DFT results

crystal & case & functional & remark & overall barrier E$_{b}$ (biggest climb from any state to a downstream state, up to and including desorption) [eV] \\
\hline
α-cristobalite SiO$_{2}$(101) slab with 4.9 single Si–OH groups per square nanometer of surface & reaction O-Ta(OEt)4* + H2O → O-Ta(OH)(OEt)3* + EtOH (co-reactant's ligand exchange; following O-H* + Ta(OEt)5 → O-Ta(OEt)4* + EtOH; the grafted Ta is bonded to one O and one OH of the surface), simulation cell of area 1.63 nm² & HSE06-D3(BJ)//r²SCAN+rVV10 with a ωB97M-V cluster correction & r2SCAN+rVV10 missed its lab check on barriers; the path ends above the lowest product, and the step's own rise may be far lower & 1.45 \\